Simulation summary

β-Si3N4(0001) slab terminated by 6.0 NH2 and 6.0 NH per square nanometer of surface, Al atom (in C2H7AlN; bonded to N and C, and to 3 N of the surface) of the adsorbed product of the step N-AlEt2* + NH3 → N-AlEt(NH2)* + C2H6 (earlier: AlEt3 monomer binds at N-H and loses Et as C2H6), coverage 0.67 per nm²; r2SCAN on r2SCAN+rVV10 geometries (remark: the product may have lower forms); atoms-in-molecules (AIM) charge on Al in the ground state: 2.39 e; Bader charge of Al with the core hole (hole charge included): 2.58 e; increase in the adsorbate's Bader electron population with the core hole (an overestimate of the charge transfer): 0.43
interstitial H near the interfaces of the Si(110)/SiO2/HfO2 stack, 5.2 Å into the amorphous HfO2 from interface 3, the second interface of SiO2 with HfO2, bonded to 1 O at charge +1, bonded to 2 Hf at charge -1; HSE (remark: one site in one model; shallow levels aren't counted; its depth differs with its charge); equilibrium charge state at E_F = E_VBM of Si: 1 e; charge state of lowest formation energy at the Si conduction band minimum: -1 e
amorphous InGaZnO4 quenched at 3 K/ps, Ga atom (bonded to 4 O; 3.92 Å from the defect) at an O vacancy (charge 0; the missing O was bonded to 1 In, 1 Ga and 1 Zn; nearest metals In at 1.7 Å, Zn at 2.0 Å, Ga at 2.1 Å, Zn at 2.8 Å and Ga at 3.1 Å); r²SCAN (remark: not checked against measurements; a learned potential made the glass; it may ionize in a larger cell; with the core hole its sign may differ); ΔE_B(Ga 1s, initial state) with respect to the pristine-film Ga average: -0.05 eV; Ga 1s binding energy shift in the initial-state approximation, relative to the same atom without the defect: -0.02 eV
decomposition of the SiBr adsorbate to Br and Si adatoms on silicon-terminated tetragonal MoSi2(112); harmonic transition-state theory on optB88-vdW//rev-vdW-DF2 (remark: the same calculation in rev-vdW-DF2 missed its lab check on barriers); lg(k_rev/s⁻¹) at 300 °C, site-normalised, unit coverages: 5.4
an isolated pair of neutral Mg and Hg atoms, lowest electronic state found; scalar-relativistic r2SCAN; energy difference ΔE between the second-lowest and lowest electronic configurations found at a separation of 0.7 Å: 0.37 eV; energy difference ΔE between the second-lowest and lowest electronic configurations found at a separation of 0.8 Å: 0.36 eV; energy difference ΔE between the second-lowest and lowest electronic configurations found at a separation of 0.9 Å: 0.54 eV; energy difference ΔE between the second-lowest and lowest electronic configurations found at a separation of 1 Å: 0.93 eV; energy difference ΔE between the second-lowest and lowest electronic configurations found at a separation of 1.1 Å: 0.01 eV; energy difference ΔE between the second-lowest and lowest electronic configurations found at a separation of 1.2 Å: 0.50 eV
Al in Fm-3m, Ru on Al's site; r²SCAN; Ω_rel (supercell size: 216 sites): -8.0 Å3; distance from the point-defect atom to the closest aluminum atom: 2.75 Å
dissociative electron ionisation of an isolated Ge(O)H molecule into GeH⁺, atomic oxygen and 2 outgoing electrons; CCSD(T)//ωB97X-D3(BJ) (remark: not checked against measurements); minimum energy thermochemically required for the reaction at 0 K: 12.34 eV
zincblende SiGe, Fe interstitial, an ordered alloy, net spin 3 μB at charge +1 and 2 μB at charge 0; DD-r2SCAN (remark: such barriers missed their lab check, and real ones can be far lower); Marcus activation energy for electron capture by the defect in charge state +1: 0.61 eV; Marcus barrier for hole capture in charge state 0: 0.25 eV